Simulation summary

Within r²SCAN, La₂Ir₃Al₉ (Cmcm, #63) is found to have a shear modulus of 82 GPa and a Young's modulus of 203 GPa.

Within r²SCAN, VRe₅N₃ (P6₃mc, #186) is found to have a formation energy of -0.38 eV per atom.

Within r²SCAN+rVV10, CsSc₃O₅ (P6̄m2, #187) is found to have a formation energy of -3.38 eV per atom.

Within r²SCAN+rVV10, CsY₃₆N₃₆ (P4/mmm, #123) is found to have a mean surface energy of the equilibrium shape of 0.33 J/m², a share of the equilibrium shape on its main form of face of 81 %, a flatness of the equilibrium shape of 8.59, an elongation of the equilibrium shape of 1 and a sphericity of the equilibrium shape of 0.47.

Within HSEsol, Mg₁₃InTe₇Se₇ (R3, #146) is found to have a calculated band gap with spin-orbit coupling of 0.93 eV, a density of 3.76 g/cm³ and an energy above competing phases of 76 meV/atom.

Within r²SCAN, of the electrons alone, at long wavelengths, RaHfN₂ (Pna2₁, #33) is found to have a refractive index of 2.387 and a birefringence of 0.053.

a Cu₂CdGeTeSe₃(101̄) slab (Cm, #8) was studied in r²SCAN+rVV10 (remark: may be polar), where its surface energy equals 0.56 J/m².

Within r²SCAN, a dilute Cu impurity in TaBC (Cmcm, #63) is found to have a heat of solution of Cu on B's site of 2.23 eV, a heat of solution of Cu on B's site at saturation of 2.23 eV and a change of volume by one atom of Cu on B's site of 8.4 Å³.

Within r²SCAN+rVV10, with faces that a learned potential relaxed and DFT didn't, La3NTe (P63/mmc) is found to have a formation energy of a 5 nm particle, from slabs that a learned potential relaxed and DFT didn't of -1.161 eV per atom.

Ca6HfO8 (Cmmm) was studied in HSE, where its calculated least direct gap equals 5.27 eV, its density equals 4.23 g/cm³ and its energy above competing phases equals 51 meV/atom.

Within r²SCANh, ordered Hg₀.₇₅Cd₀.₂₅S (I4̄2m, #121) is found to have a calculated least direct gap of 0.74 eV, a density of 6.81 g/cm³ and an energy above competing phases of 23 meV/atom.

The (11-24) surface of BaPdAs (P63/mmc) was studied in r²SCAN, where its work function equals 3.28 eV.

Within r²SCAN, CsSc2Zr14Ga4Si10Sb2 (Cmmm) is found to have an energy above competing phases of 30 meV/atom, a cohesive energy of 5.49 eV/atom and a states at Fermi level of 0.43 per eV per atom.

Within HSE, AgZnF₃ (Pnma, #62) is found to have a calculated least direct gap of 3.65 eV, a density of 5.98 g/cm³ and an energy above competing phases of -5 meV/atom.

Within r²SCAN, a TlUVO₆(100) slab (P2₁/c, #14) (alternative slab cut) is found to have a surface energy of 0.18 J/m².

Within GW (G₀W₀@r²SCAN), BeSiN2 (Pna21) (start: r²SCAN) is found to have a calculated band gap of 6.40 eV.